Formula & Space group & Theory & Remark & Result & experiment \\
\hline
rhombohedral Ca$_{4}$Au$_{3}$Sn & R-3m, no. 166 & r2SCAN meta-GGA & - & distance between the nearest calcium and gold atoms 3.10 Å; distance between the nearest calcium and tin atoms 3.20 Å & - \\
monoclinic La$_{3}$MgRh & C2/m, no. 12 & r2SCAN meta-GGA & - & real part of the dielectric function at 633 nm -7.2; ε$_{2}$ at 633 nm 18 & - \\
LuBiTe3 & R3m & r2SCAN+rVV10 & - & in-plane (ab) hole effective mass 0.63 m_0; c-axis hole effective mass 0.47 m_0 & - \\
orthorhombic CaPt$_{2}$Si$_{4}$ & Pnma, no. 62 & r2SCAN meta-GGA & - & Fermi-level density of states g(E$_{F}$) in the presence of SOC 0.10 per eV per atom; atomisation energy per atom including spin-orbit effects 5.04 eV per atom & - \\
hexagonal Zr$_{5}$Ti & P-62m, no. 189 & r2SCAN meta-GGA & - & ε″ (interband, 3 eV) 16; ε″ (interband, 5 eV) 8.1 & - \\
rhombohedral BaRhPt$_{2}$In$_{4}$ & R-3m, no. 166 & r2SCAN meta-GGA & - & shear modulus G 29.8 GPa; modulus of elasticity 78.3 GPa; Poisson coefficient 0.31; density 9.78 g/cm3; incompressibility K 64.3 GPa; universal anisotropic index 3.2 & - \\
monoclinic Na$_{2}$HgGe$_{2}$S$_{6}$ & Cc, no. 9 & r2SCAN meta-GGA & - & heat of formation -0.71 eV per atom & - \\
monoclinic arsenic triselenide & C2/m, no. 12 & r2SCAN+rVV10 & - & Pugh's ductility index (B/G) 1.38; longitudinal elastic wave velocity (v$_{l}$) 3.23 km s⁻¹; sound velocity v$_{T}$ (shear mode) 1.96 km s⁻¹; mean sound velocity v$_{m}$ 2.16 km s⁻¹; Debye temperature θ$_{D}$ 223 K; minimal lattice thermal conductivity (k$_{min}$) 0.48 W/(m K) & As2Se3 (amorphous): longitudinal speed of sound 2.25 km/s, transverse speed of sound 1.29 km/s (290 K), Debye temperature 350 K (calorimetric, glass, from Cp-T curves up to Tg, ±50 K, heat capacity curves) \\
rhombohedral CdAlSbSe & R3m, no. 160 & r2SCAN+rVV10 & - & in-plane (ab) hole effective mass 0.31 m_0; c-axis hole effective mass 1.9 m_0 & - \\
LaPt5Sn2 & Immm & r2SCAN meta-GGA & - & number of electrons in occupied 5d states per La atom 2.0; La 5d-band center vs. E$_{F}$ (occupied states) -2.85 eV; number of electrons in occupied 4f states per La atom 0.2; La 4f-band center vs. E$_{F}$ (occupied states) -2.08 eV; number of electrons in occupied 5d states per Pt atom 9.0; Pt 5d-band center vs. E$_{F}$ (occupied states) -3.30 eV & - \\
monoclinic Ba$_{3}$PdPt & C2/m, no. 12 & r2SCAN meta-GGA & - & mean atomic volume 38.8 A^3/atom & - \\
tetragonal Mg$_{4}$Rh$_{3}$Cu & I4/mmm, no. 139 & r2SCAN meta-GGA & - & ω$_{p}$ 5.35 eV; RMS Fermi velocity 7.41 ×10⁵ m/s; ρ$_{0}$ × λ 13.7 ×10⁻¹⁶ Ω m²; smallest principal plasma frequency 4.99 eV; maximum Drude plasma frequency 5.52 eV; ρλ product along the best axis 12.7 ×10⁻¹⁶ Ω m² & - \\
Ho3Mn3Ga2Si & P-62m & r2SCAN meta-GGA & - & bulk modulus 79 GPa & - \\
Co4Ni3Pd & C2/m & r2SCAN meta-GGA & metallic, and in good metals electrons carry most of the heat & Pugh's ductility index (B/G) 2.72; longitudinal elastic wave velocity (v$_{l}$) 5.74 km s⁻¹; sound velocity v$_{T}$ (shear mode) 2.85 km s⁻¹; mean sound velocity v$_{m}$ 3.20 km s⁻¹; Debye temperature θ$_{D}$ 424 K; minimal lattice thermal conductivity (k$_{min}$) 1.3 W/(m K) & - \\
orthorhombic K$_{2}$AgCdBr$_{5}$ & Cmc2$_{1}$, no. 36 & r2SCAN+rVV10 & - & V$_{zz}$(Ag) 4.32 ×10²¹ V/m²; electric field gradient asymmetry η at the silver nucleus 0.65; V$_{zz}$(Cd) -2.13 ×10²¹ V/m²; electric field gradient asymmetry η at the cadmium nucleus 0.87 & - \\
monoclinic K$_{6}$I$_{5}$Br & C2/m, no. 12 & r2SCAN+rVV10 & - & heat of formation -1.74 eV per atom & - \\
tetragonal NbMnIr$_{2}$ & P4/mmm, no. 123 & r2SCAN meta-GGA & - & density of electronic states at ε$_{F}$ 0.69 per eV per atom & - \\
LaY2GaC & P4/mmm & r2SCAN meta-GGA & - & calculated E$_{gap}$ 0.00 eV & - \\
BaPt2As & I-42d & r2SCAN+rVV10 & - & shear modulus G 17.9 GPa; modulus of elasticity 50.1 GPa; Poisson coefficient 0.40; density 9.21 g/cm3; incompressibility K 74.5 GPa; universal anisotropic index 3.7 & - \\
Li2CuHgCl6 & P1 & r2SCAN meta-GGA & - & distance between the nearest copper and chlorine atoms 2.27 Å; distance between the nearest mercury and chlorine atoms 2.37 Å; distance between the nearest lithium and chlorine atoms 2.43 Å & - \\
orthorhombic SrPtAu & Imma, no. 74 & r2SCAN meta-GGA & - & maximum ρλ over the transport axes 29.0 ×10⁻¹⁶ Ω m² & - \\
monoclinic CuMg(SO$_{4}$)$_{2}$ & P2$_{1}$/c, no. 14 & r2SCAN meta-GGA & - & Pugh's ductility index (B/G) 1.52; longitudinal elastic wave velocity (v$_{l}$) 6.10 km s⁻¹; sound velocity v$_{T}$ (shear mode) 3.61 km s⁻¹; mean sound velocity v$_{m}$ 4.00 km s⁻¹; Debye temperature θ$_{D}$ 527 K; minimal lattice thermal conductivity (k$_{min}$) 1.5 W/(m K) & - \\
cubic ScNi$_{4}$Cd & F-43m, no. 216 & r2SCAN meta-GGA & metallic, and in good metals electrons carry most of the heat & electronic thermal conductivity from the Wiedemann–Franz law at 300 K 62 W/(m K); Pugh's ductility index (B/G) 2.09; longitudinal elastic wave velocity (v$_{l}$) 5.66 km s⁻¹; sound velocity v$_{T}$ (shear mode) 3.06 km s⁻¹; mean sound velocity v$_{m}$ 3.42 km s⁻¹; Debye temperature θ$_{D}$ 430 K; minimal lattice thermal conductivity (k$_{min}$) 1.2 W/(m K) & - \\
triclinic Sr$_{2}$Sc$_{2}$(B$_{2}$O$_{5}$)(BO$_{3}$)$_{2}$ & P-1, no. 2 & r2SCAN meta-GGA & - & pressure derivative of the band gap 27.9 meV/GPa; calculated bandgap volume deformation potential α$_{V}$ -2.86 eV; calculated volume deformation potential of the minimum direct band gap -3.79 eV; incompressibility K 103 GPa & - \\